Computed values

Calculations on grain boundary diffusion of Cl along the Σ5 (210)[001] symmetric tilt grain boundary in fcc Rh with r²SCAN (remark: this method missed its lab check) yield a migration energy of the Cl–vacancy pair on Rh sites along [001] of 1.30 eV, a migration energy of the Cl–vacancy pair on Rh sites along [1-20] of 1.77 eV, a migration activation energy Em of interstitial(cy) Cl parallel to [001] of 0.38 eV and a migration activation energy Em of interstitial(cy) Cl parallel to [1-20] of 1.12 eV.